First-principles data

compound, symmetry, system, method, remark, defect formation enthalpy ΔH_f [eV]
Al3PAsSb, C222, "neutral Sb vacancy (site 2 of 2), 72-atom cell, from the pure elements", MS1, doubtful: it includes the strain energy of another functional's geometry, 2.17